## α-quartz O2Si (space group P3_221, no. 154), Li-Ge pair (Li_{i}–Ge_{Si}), charge 0, spin 1/2, about C1 symmetry, nucleus: O with 2 Si at 1.61 Å, 3.35 Å from the atom with the most spin
DD-PBE0 on HSE06 geometries results
remark: this charge is never the stable one
¹⁷O Fermi contact term: -15.8 MHz
¹⁷O dipolar hyperfine coupling T (A∥ = a_iso + 2T): -1.72 MHz
¹⁷O NQCC: -5.59 MHz
atomic spin population (Voronoi partitioning): 0.032 electrons

## the reaction Cu(hfac)(cod)* → Cu(cyclo[CH2CH2CHCHCH2CHCHCH])(hfac)* + H* on Al-terminated θ-CuAl2(001) precovered with 1.6 hfac per nm², 1.83 nm² cell, cod: 1,5-cyclooctadiene, hfac: hexafluoroacetylacetonate
harmonic transition-state theory on rev-vdW-DF2 results
remark: this method missed its lab check on clean surfaces' barriers; the surface itself rearranges; the layer rearranges into a higher form than its reference, and a lower one may exist; an adsorbed state may be short-lived; it may split as it lands; the barrier may be far too high, as the path may not begin at the reactant's lowest pose; the barrier may be too low, as DFT didn't follow the whole path; may be too fast, as any rise to the separated fragments isn't counted
log10 kf(200 °C) in s⁻¹: -5.7
log10 kf(300 °C) in s⁻¹: -2.3
log10 kf(400 °C) in s⁻¹: 0.1

## ordered Hf0.5Zr0.5O2 (space group Pc, no. 7), H-La pair (H_{i}–La_{Hf}), polar orthorhombic phase, Hf and Zr in alternate (001) planes, charge -1, spin 1/2, about C1 symmetry, nucleus: Zr with 7 O at 2.03 to 2.30 Å, 3.53 Å from the atom with the most spin
r2SCAN on HSE06 geometries results
remark: hardly checked against measurements for such a metal; this charge is never the stable one; the orbital term is left out, and may be large; the isotropic part lacks core polarization; in a test radical the isotropic part was over 25% off the all-electron value
axial hyperfine parameter b of ⁹¹Zr (defined by A∥ = a + 2b): -0.66 MHz

## rutile GeO2 (space group P42/mnm), Al on Ge's site next to Al on Ge's site, charge -1, spin 1/2, about Cs symmetry, nucleus: O with 2 Ge at 1.86 to 1.87 Å and 1 Al at 1.87 Å, 2.65 Å from the atom with the most spin, mean of 2 alike
HSE06 results
¹⁷O Fermi contact term: -3.20 MHz
¹⁷O dipolar hyperfine coupling T (A∥ = a_iso + 2T): -4.48 MHz
¹⁷O NQCC: 6.35 MHz
asymmetry of the EFG tensor: 0.72
atomic spin population (Voronoi partitioning): 0.023 electrons
Ns↑ − Ns↓ in the atom's PAW sphere: 0.001 electrons

## baddeleyite (O2Zr), F-Ga pair (F_{i}–Ga_{Zr}), charge -1, spin 1/2, about C1 symmetry, nucleus: O with 3 Zr at 2.06 to 2.14 Å, 2.49 Å from the atom with the most spin
r2SCAN on HSE06 geometries results
remark: this charge is never the stable one; in a test radical the isotropic part was over 25% off the all-electron value
¹⁷O Fermi contact term: -9.04 MHz
¹⁷O dipolar hyperfine coupling T (A∥ = a_iso + 2T): -7.46 MHz

## m-HfO2, Ta-N pair (Ta_{Hf}–N_{O}), on the O site with 4 Hf neighbours at a mean 2.20 Å, net spin 1 μB at charge +1 and 0 μB at charge 0, in a metastable form at charge +1
HISS results
remark: one charge is never the lowest (negative U); the host also self-traps holes; such values missed their lab check
vertical emission energy for radiative capture of a hole by the defect in charge state 0: 0.51 eV
E_opt (vertical), hole photoionization to the valence band from charge +1: 3.25 eV

## a single Ta adatom on Cu(111) under 1.5% of biaxial compression
r2SCAN+rVV10 results
shortest adatom–Cu bond length at the saddle point of the hop with the lowest activation energy: 2.40 Å
adatom z coordinate at the saddle point of the easiest hop, with the clean surface's topmost atom at z = 0: 1.85 Å
Bader charge at the saddle point of the lowest-barrier hop: 0.66 e
magnitude of the adatom's Hirshfeld spin moment at the transition state of the lowest-barrier hop: 2.04 μ_B

## elementary step CH2CHCH2* + O* → CH2CHCH* + OH* on Ir(100)
r2SCAN+rVV10//rev-vdW-DF2 results
remark: the same calculation in rev-vdW-DF2 missed its lab check
ETS − EIS, with the reactants adsorbed separately as the initial state: 0.93 eV

## amorphous In-Zn-O with In:Zn = 1:2, O atom (neighbours Zn at 1.96 Å (which has 4 O), Zn at 1.99 Å (4 O), In at 2.17 Å (6 O), In at 2.21 Å (5 O); 2.61 Å from the defect) at interstitial H (charge -1; as H on metal; nearest metals Zn at 1.8 Å, In at 2.0 Å, Zn at 2.8 Å, Zn at 3.0 Å and In at 3.0 Å)
r2SCAN results
remark: such values missed their lab check; a learned potential made the glass; usually not the lowest form at this charge; the sign means little, as η is near 1
¹⁷O quadrupole coupling constant (C_Q): 1.60 MHz
asymmetry ηQ of the quadrupole coupling tensor: 0.82

## Zn interface diffusion at the Cu(111) ∥ α-Al2O3(0001) CSL interface (Al-terminated), matched at 13:4 surface cells, rotated by 13.9°, Al2O3 strained by -4.2% and -4.2%
r2SCAN results
remark: this method missed its lab check; an idealized interface; metastable, as the host can rebuild around the defect; the cell's two interfaces act on each other across the thin layer
energy of the Zn–vacancy pair on the Cu lattice sites above the Zn ground-state configuration there: 0.14 eV
ΔE_int for Zn (interstitial or interstitialcy, relative to the most stable Zn state there): 0.71 eV

## ZrSi2 (space group Cmcm), O migration by the interstitial mechanism, at the highest saddle for diffusion within the (010) plane, O next to 2 Si and 1 Zr
r2SCAN results
minimum O-Si distance: 1.65 Å
minimum O-Zr distance: 2.10 Å
shortest distance from O to any Si site of the undistorted host lattice: 1.09 Å
site-to-site distance d for the O jump: 1.34 Å

## corundum (Al2O3), Ru interstitial defect (Ru_{i}), charge 0, spin 1, about S6 symmetry, nucleus: Al with 6 O at 1.85 to 2.01 Å, 2.81 Å from the atom with the most spin, mean of 6 alike
r2SCAN on HSE06 geometries results
remark: the ground state is unsure; the isotropic part lacks core polarization
²⁷Al isotropic hyperfine coupling constant: -1.65 MHz
axial part b of the aluminum-27 hyperfine interaction (A∥ = A_iso + 2b): 0.72 MHz

## 2H-WSe2 (P63/mmc) with O on 1% of the Se sites (3.2×10²⁰ cm⁻³), bulk layered crystal, periodic array of neutral dopants, at the undoped r2SCAN+rVV10 lattice, no spin-orbit coupling
TASK on r2SCAN+rVV10 geometries results
remark: not checked against measurements
Ec(0.25 of K→H) − E_CBM in the undoped host: 0.186 eV
shift on doping of the conduction valley located 0.25 of the way from K to H relative to the conduction band minimum: -0.023 eV
energy separation of the K valence valley below the VBM in the pristine host: 0.222 eV
change upon doping in how far the K valence valley lies below the VBM: 0.034 eV

## the aqueous oxidation of the In-As bond of In(OH)2(H2O)-AsH2 (a cluster model of InAs) by H2O2, 1 further explicit water, etchant at 1 mol/L, multistep oxidation
r2SCAN-D4/SMD//B3LYP-D4 results
remark: this method missed its lab check; includes the metal's uptake of water; the metal may hold too few waters
Gibbs energy change ΔG for forming the prereaction complex from the separated reactants at 25 °C: -14.4 kJ mol⁻¹
Gibbs energy of TS-1 relative to the free reactants, As-O forms and O-O breaks, at 25 °C: 58.9 kJ mol⁻¹
G_rel(INT1), separated-reactant reference, intact bond and no new group other than water on the metal after the oxidant splits, 25 °C: -256.3 kJ mol⁻¹
G_rel(TS2) at 25 °C (In–O bond making, isolated reactants = 0): -243.8 kJ mol⁻¹
Gibbs energy of the second intermediate relative to the separated reactants (with the bond whole and a new group other than water on the metal after the oxidant has split, 25 °C): -247.9 kJ/mol
Gibbs energy ΔG of the In–As bond-breaking transition state TS3 at 25 °C referenced to infinitely separated reactants: -244.1 kJ mol⁻¹

## Ru solute at the fcc Rh Σ3 (111)[1-10] STGB (coherent twin), substituting for Rh, 5.33 solute atoms per nm²
r2SCAN results
remark: the solute's site lies off the boundary plane
shortest Ru–Rh interatomic distance: 2.66 Å
net atomic charge of the Ru solute from Bader analysis: 0.23 e
segregation-induced normal expansion of the grain boundary, relative to the undecorated boundary: -0.01 Å

## N3Nb4 (space group I4/mmm, no. 139), Cl_{i} migration, on the way Cl takes a site of N and pushes that atom out, in the fastest direction, along [001], under 1 bar of Cl2, as if the solution stayed dilute and no compound formed
RPBE + harmonic transition-state theory on rescaled r2SCAN geometries and vibrations results
remark: not checked against measurements; the small cell strains the saddle, raising its energy; a lower path may have been missed
base-10 logarithm of the permeability in atoms per meter per second at 100 °C: -74.1
base-10 logarithm of the permeability in atoms per meter per second at 400 °C: -33.1
base-10 logarithm of the permeability in atoms per meter per second at 800 °C: -14.1